Computed values

With HSE, we obtain for trigonal LaPtSbO6 (#163) an energy relative to the P312 order of -0.161 meV/atom.
Calculations on trigonal InMnVF6 (#163) with HSE (remark: doubtful: it includes the strain energy of another functional's geometry) yield an energy relative to the P312 order of -46.89 meV/atom.
Calculations on trigonal HfPtVS6 (#162) with LDA (remark: doubtful: it includes the strain energy of another functional's geometry) yield an energy relative to the P312 order of -18.99 meV/atom.
Calculations on trigonal HfNbSnS6 (#162) with MACE-MPA-0 (machine-learned potential) (remark: doubtful: it includes the strain energy of another functional's geometry) yield an energy relative to the P312 order of 8.339 meV/atom.